{"formula": "TaW3Mo2N6", "sg": "Cm", "case": "neutral Mo vacancy (site 1 of 2), 36-atom cell", "xc": "HSE12s", "near-Fermi-level density of states (DOS, window half-width ≈ 0.4 eV) [states/eV per atom]": 0.316}
{"formula": "In4Ga3Te6Se", "sg": "P-1, no. 2", "xc": "r2SCAN+SOC", "near-Fermi-level density of states (DOS, window half-width ≈ 0.4 eV) [states/eV per atom]": 0.423}
{"formula": "Ti5PdSb2", "sg": "C2/c", "xc": "mBEEF", "near-Fermi-level density of states (DOS, window half-width ≈ 0.4 eV) [states/eV per atom]": 1.133}
{"formula": "Ta-V-Sn compound Ta5VSn2", "sg": "P-4m2, no. 115", "case": "point defect Sb(Sn), 1 in 8", "xc": "r²SCAN", "near-Fermi-level density of states (DOS, window half-width ≈ 0.4 eV) [states/eV per atom]": 0.967}
{"formula": "Ti-Bi compound Ti2Bi", "sg": "I4/mmm, no. 139", "case": "point defect Sn(Bi), 1 in 10", "xc": "HSE", "near-Fermi-level density of states (DOS, window half-width ≈ 0.4 eV) [states/eV per atom]": 0.744}
{"formula": "Ag-Au-In compound Ag2AuIn", "sg": "Fm-3m, no. 225", "xc": "v2-sregTM", "near-Fermi-level density of states (DOS, window half-width ≈ 0.4 eV) [states/eV per atom]": 0.267}
{"formula": "MnCoGe (manganese cobalt germanide)", "sg": "P6_3/mmc, no. 194", "case": "point defect W(Ge), 1 in 12", "xc": "HISS", "near-Fermi-level density of states (DOS, window half-width ≈ 0.4 eV) [states/eV per atom]": 0.244, "spin polarization near EF [%]": -24.64, "cell spin magnetic moment [μB]": 52.35, "largest local spin magnetic moment μ_spin [μB]": 3.906}
{"formula": "ScNi5", "sg": "P6/mmm", "case": "Al substituting for Ni (6-fold site), 10% Al", "xc": "r²SCAN", "near-Fermi-level density of states (DOS, window half-width ≈ 0.4 eV) [states/eV per atom]": 0.896, "spin polarization near EF [%]": -27.76, "largest local spin magnetic moment μ_spin [μB]": 0.341}
{"formula": "ordered Ga0.75Al0.25Sb", "sg": "I222, no. 23", "xc": "AM05", "near-Fermi-level density of states (DOS, window half-width ≈ 0.4 eV) [states/eV per atom]": 0.378}
{"formula": "Sc4BiTe3 (scandium bismuth telluride)", "sg": "Cmmm, no. 65", "xc": "r²SCAN", "near-Fermi-level density of states (DOS, window half-width ≈ 0.4 eV) [states/eV per atom]": 0.702, "G_VRH [GPa]": 34.67, "Hill-averaged Young's modulus [GPa]": 88.43, "VRH Poisson's ratio": 0.275, "polycrystalline P-wave velocity [km s⁻¹]": 4.251, "speed of sound (shear waves, polycrystal) [km s⁻¹]": 2.368}
{"formula": "Ba2Pt3Zn6", "sg": "P31m", "case": "neutral Zn vacancy (8-fold site), 33-atom cell", "xc": "GGA-PBEsol", "near-Fermi-level density of states (DOS, window half-width ≈ 0.4 eV) [states/eV per atom]": 0.380}
{"formula": "ordered Cd0.5Zn0.5Sn3O4", "sg": "Pm, no. 6", "case": "neutral point defect v(Sn) (site 2 of 6), 32-atom cell", "xc": "HISS", "near-Fermi-level density of states (DOS, window half-width ≈ 0.4 eV) [states/eV per atom]": 0.035}
{"formula": "Pt3Ge2", "sg": "Cmcm", "xc": "HSE", "near-Fermi-level density of states (DOS, window half-width ≈ 0.4 eV) [states/eV per atom]": 0.305}
{"formula": "YNiAl2", "sg": "Cmcm", "xc": "r²SCAN", "near-Fermi-level density of states (DOS, window half-width ≈ 0.4 eV) [states/eV per atom]": 0.415, "G_VRH [GPa]": 63.74, "Hill-averaged Young's modulus [GPa]": 156.8, "VRH Poisson's ratio": 0.230, "polycrystalline P-wave velocity [km s⁻¹]": 6.204, "speed of sound (shear waves, polycrystal) [km s⁻¹]": 3.675}
{"formula": "YNi5B2 (yttrium nickel boride)", "sg": "Immm, no. 71", "case": "neutral point defect v(B), 32-atom cell", "xc": "r2SCAN+SOC", "near-Fermi-level density of states (DOS, window half-width ≈ 0.4 eV) [states/eV per atom]": 0.560}
{"formula": "TiBrI2", "sg": "Amm2, no. 38", "case": "point defect Hf(Ti), 1 in 8", "xc": "rev-vdW-DF2", "remark": "doubtful: this method may have relaxed the cell to another structure than the given one", "near-Fermi-level density of states (DOS, window half-width ≈ 0.4 eV) [states/eV per atom]": 0.922}